1. CuZr4Se4S4 in F-43m, No. 216, (100)-oriented surface: DFT-r2SCAN surface energy per unit area 0.48 J m⁻²
2. LaC6N9 in Cmcm, No. 63: DFT-r2SCAN formation energy from the elements -0.04 eV atom⁻¹
3. MnScHf3N5 in R3m, No. 160: DFT-r2SCAN formation energy from the elements -1.74 eV atom⁻¹
4. SiB2O5 in C2, No. 5: DFT-HSE06 magnetization M 0.00 μ_B/atom